Computed values

We ran r2SCAN on Na3Ga2(PO4)3 [No. 230] and found that its energy of formation is -2.37 eV/atom.

We ran HSE06 on Be5CN2 [No. 119] and found that its theoretical least direct gap is 3.54 eV.